Within PBEsol on HSE06 geometries, a calcium–hydrogen defect pair (Ca(Al)–H(i)) in alpha-Al2O3 in R-3c, no. 167 (charge -1, spin 1/2, about C1 symmetry, nucleus: O with 4 Al at 1.86 to 2.01 Å and 1 H at 2.01 Å, 2.01 Å from the atom with the most spin) (remark: this charge is never the stable one) is found to have an isotropic ¹⁷O hyperfine coupling a of -40.7 MHz, an axial ¹⁷O hyperfine coupling b (A∥ = a + 2b) of -9.98 MHz, a quadrupole coupling eQVzz/h of ¹⁷O of 1.93 MHz and a net spin on the atom (in its Voronoi cell) of 0.058 electrons. A nickel-on-zirconium substitution in monoclinic ZrO2 in P21/c, no. 14 (charge -2, spin 1, about C1 symmetry, nucleus: O with 3 Zr at 2.11 to 2.21 Å and 1 Ni at 2.21 Å, 2.21 Å from the atom with the most spin) was studied in r²SCAN on HSE06 geometries (remark: in a test radical the isotropic part was over 25% off the all-electron value), where its isotropic ¹⁷O hyperfine coupling a equals -16.9 MHz and its axial ¹⁷O hyperfine coupling b (A∥ = a + 2b) equals -3.34 MHz.